one Cr atom on free-standing pristine monolayer 1H-WSe2, at 2% biaxial tension by rev-vdW-DF2 on r2SCAN+rVV10 geometries (remark: the same calculation in r2SCAN+rVV10 missed its lab check) => E_bind at the most favourable binding site, free-atom reference, positive when bound 0.93 eV, energy at the penetration transition state, referenced to the free atom -0.14 eV
hexagonal GaN, complex of a Zn atom occupying a Ga lattice site and a Ga vacancy defect, charge -1, spin 3/2, about C1 symmetry, nucleus: Ga with 4 N at 1.93 to 1.95 Å, 5.16 Å from the atom with the most spin by DD-PBE0 on HSE06 geometries => N↑ − N↓ in the atom's Voronoi cell -0.002 electrons
wurtzite ZnO with Al on 12.5% of the cation sites and compensating vacancies on 6.25% of the cation sites, stress-free, one quasi-random Zn39Al6O48 cell, uniform polarization reversal through the layered hexagonal structure by r2SCAN => spontaneous polarisation along c, taken as half the switched charge 82.9 μC/cm²
gas-phase dissociative ionization e⁻ + InCpMe2 → InMe2 + Cp⁺ + 2 e⁻ by CCSD(T)//ωB97X-D3(BJ) (remark: not checked against measurements) => 0 K thermochemical limit for the reaction 11.06 eV
low-density a-InGaZnO4 (ρ = 5.53 g/cm³), O atom (bonded to 2 Ga and 1 Zn; 3.70 Å from the defect) at two interstitial H from a split H2 (charge 0; as one H on metal and a hydroxyl; the metals nearest to either H are Zn at 1.6 Å, Ga at 2.4 Å, Zn at 2.5 Å, Ga at 2.6 Å and Zn at 2.7 Å) by LAK on r2SCAN geometries (remark: such values missed their lab check; a learned potential made the glass) => NQCC C_Q for ¹⁷O -4.01 MHz
CH3NC(CH3)(O)NCH3(a) → CH3NC(CH3)O(a) + CH3N(a) on the copper (111) surface by harmonic transition-state theory on r2SCAN+rVV10//rev-vdW-DF2 (remark: the same calculation in rev-vdW-DF2 missed its lab check on barriers) => log10 kf(200 °C) in s⁻¹ 10.6, log10 kf(300 °C) in s⁻¹ 11.1, log10 kf(400 °C) in s⁻¹ 11.5, log10(k_rev/s⁻¹) at 300 °C, per site at unit coverages -4.0
gaseous GeF4, name: germanium tetrafluoride by binary-encounter-Bethe (BEB) theory on G0W0 levels//ωB97X-D3(BJ) (remark: not checked against measurements) => incident electron energy at maximum ionization cross section 116 eV
acetic acid adsorbed on bare tetragonal SrTiO3(001), SrO-ended, coverage 0.83 per nm², intact by r2SCAN+rVV10 (remark: the real surface's reconstruction is left out; at best metastable, as a reacted form is lower in r2SCAN+rVV10) => d_min(C_ads-Sr_surf) 3.05 Å, d_min(O_ads-Sr_surf) 2.53 Å, d_min(C_ads-O_surf) 1.37 Å, largest adsorption-induced change in C-O bond length 0.224 Å, largest C-C bond length change, adsorbed minus free molecule 0.039 Å, largest adsorption-induced change in C-H bond length 0.012 Å
rock salt ZnO with S on 8.33% of the anion sites, stress-free, Zn48O44S4 cell by r2SCAN+rVV10 => ECN of Zn 5.6, average bond length lav of Zn 2.140 Å, ECN of O 5.7, average bond length lav of O 2.130 Å, ECN of S 5.9, average bond length lav of S 2.357 Å
wurtzite AlN (P63mc), Ge on Al's site next to Y on Al's site, charge 0, spin 1/2, about C1 symmetry, nucleus: N with 3 Al at 1.87 to 1.91 Å and 1 Ge at 1.96 Å, 1.96 Å from the atom with the most spin by r2SCAN on HSE06 geometries (remark: this charge is never the stable one) => CQ(¹⁴N) 1.63 MHz, N↑ − N↓ in the atom's Voronoi cell 0.112 electrons
amorphous In-Ga-Zn oxide (In:Ga:Zn = 2:1:3), Ga atom (neighbours O at 1.90, 1.91, 1.92, 1.98 and 2.14 Å; nearest metal Zn at 2.78 Å), defect-free, quenched sample 7 by LAK ΔSCF on r2SCAN geometries (remark: not checked against measurements; a learned potential made the glass) => Ga 2p chemical shift in binding energy, referenced to the average of all Ga sites in the defect-free film 0.15 eV
layer of (100)-oriented o-Hf0.5Zr0.5O2 with an amorphous SiO2 underlayer, O atom (bonded to 1 Si at 1.66 Å, 1 Al at 1.84 Å and 1 Zr at 2.24 Å; bonded to the added Al; 0.1 Å into the orthorhombic Hf0.5Zr0.5O2 from the interface) at an O vacancy with 2 Al in place of Zr and Hf beside it (charge 0; 1.2 Å into the orthorhombic Hf0.5Zr0.5O2 from the interface) in a stack by HSE06 (remark: one small model of the interface; the alloy is an ordered stand-in) => q_IAO(O) in the ground state -0.88 e
single titanium atom on the (110) face of iridium by transition-state theory on RPBE with PBEsol's prefactor (remark: the same calculation in r2SCAN+rVV10 missed its lab check on barriers) => single-path hopping rate in the most favorable direction at 25 °C 750000 s⁻¹, single-path hopping rate in the most favorable direction at 100 °C 1.5e+07 s⁻¹, single-path hopping rate in the most favorable direction at 250 °C 4.5e+08 s⁻¹, single-path hopping rate in the most favorable direction at 400 °C 3e+09 s⁻¹
amorphous In-Ga oxide (In:Ga = 1:1), O atom (bonded to 2 In and 2 Ga at 1.90 to 2.34 Å), defect-free, quenched sample 6 by r2SCAN with semicore states (remark: such values missed their lab check; a learned potential made the glass) => NQCC C_Q for ¹⁷O 4.51 MHz
the aqueous cleavage of the Ge-Ge bond of GeH(GeH3)(OH)-GeH3 (a cluster model of germanium) by water (helped by H3PO4), 3 further explicit waters, etchant at 1 mol/L, direct path with no adduct by ωB97M-V/C-PCM//B3LYP-D4 (remark: this method missed its lab check) => reactant-complex free energy at 25 °C, referenced to the free reactants 32.5 kJ/mol, ΔG(TS1) vs. separated reactants (Ge-O forms, Ge-Ge breaks, H transfer, 25 °C) 159.8 kJ/mol, G(intermediate) − G(separated reactants) at 25 °C (bond broken, new group on the center) 165.6 kJ/mol, ΔG(separated reactants → product complex) at 25 °C 26.9 kJ/mol
InP (No. 216), ordered Bi-for-P substitution (1 per 8 P sites), neutral In8P7Bi cell of symmetry F-43m by RPBE => mean a-axis lattice parameter in terms of the host cell 6.133 Å
wurtzite ZnO, K atom occupying a Zn lattice site, charge -1, no free-carrier scattering, 1e20 defects/cm³ by r2SCAN + T-matrix and Boltzmann transport (remark: this method missed its lab check on dopants that give free carriers) => mean inverse phonon lifetime at 1.5 THz from the defect mass difference alone 0.14 ns⁻¹, mean inverse phonon lifetime at 2 THz from the defect mass difference alone 0.46 ns⁻¹, mean inverse phonon lifetime at 3 THz from the defect mass difference alone 5.2 ns⁻¹, mean inverse phonon lifetime at 4 THz from the defect mass difference alone 13 ns⁻¹
clean a-Al2O3 slab, surface Al atom (bonded to 3 O, and to C of the adsorbate; 0.3 Å below the adsorbate-free surface's top heavy atom) beside intact adsorbed CO, coverage 0.90 per nm² by r2SCAN on r2SCAN+rVV10 geometries (remark: one small patch, and a learned potential made the glass) => atoms-in-molecules (AIM) charge on Al in the ground state 2.46 e, Bader charge of Al with the core hole (hole charge included) 2.90 e
Ru substituting for Al at the coincidence θ-CuAl2–TaN interface (Al-terminated CuAl2(001), Ta-terminated WC-type TaN(0001)), most stable site, one solute atom per 1.08 nm², matched at 3:15 surface cells, rotated by 15°, TaN strained by 0.1% and -3.7% by r2SCAN (remark: an idealized interface, with no sites tried inside the TaN) => distance between the ruthenium solute and its closest aluminum neighbor 2.48 Å, distance between the ruthenium solute and its closest copper neighbor 2.59 Å, Bader charge of the Ru solute -2.48 e, Ru solute Voronoi volume 14.2 Å^3
Se-substituted 4H-SiC (P63mc, 6.25% of Si atoms replaced, dopant density 3.0×10²¹ cm⁻³), periodic array of neutral dopants, site beside 4 C (quasi-cubic), at the undoped r2SCAN lattice, site symmetry m, no spin-orbit coupling by LAK on r2SCAN geometries (remark: not checked against measurements; another form is close in energy, and other methods may prefer it) => calculated mean energy of the in-gap dopant band (VBM = 0) 1.78 eV, calculated lowest energy of the dopant-induced band in the gap, referenced to the top of the valence band 0.63 eV, calculated in-gap impurity band top (VBM = 0) 2.38 eV, filling factor of the impurity band within the energy gap 100 %, weight of the in-gap impurity states on the Se site 29 %, projection of the in-gap impurity band onto the atoms adjacent to Se 44 %
CH3CH(CH3)O adsorbed on Pt(111) by RPBE//rev-vdW-DF2 (remark: the same calculation in rev-vdW-DF2 missed its lab check) => formation energy referenced to gas-phase CH4, H2O and H2 3.85 eV
transition state for the gas-phase ligand-exchange reaction VOCl3 + SiH2I2 → VOCl2I + SiH2ClI, singlet path by ωB97X-D3(BJ) => imaginary frequency magnitude 97 cm-1, net charge of the first reactant fragment from Hirshfeld population analysis -0.09 e
Sb5/Rh(111), lowest form found, unreacted with the surface by r2SCAN+rVV10 (remark: this method missed its lab check; the program warned about an electronic state; the slab's magnetism may be an artefact) => energy released per atom when isolated adatoms aggregate into the cluster (positive if exothermic) -0.06 eV, binding energy of one atom to the rest of the adsorbed cluster, relative to an isolated adatom (positive if bound) -0.13 eV, cohesive energy per atom of the adsorbed cluster, including its bonding to the surface, vs. free atoms (positive = bound) 4.71 eV, reaction energy for dissociation into adsorbed fragments of 3 and 2 atoms -0.25 eV
Co (No. 194), triangular Co island of 6 atoms on the (0001) surface, unreconstructed, one layer high on the crystal's own sites, 6×6 cell, bounded by A steps (square microfacets) by PBEsol => energy gain upon relaxation 0.30 eV, average nearest-neighbor distance within the island 2.398 Å, mean height relative to the bare terrace 1.82 Å, mean magnetic moment of the island's atoms 1.86 μB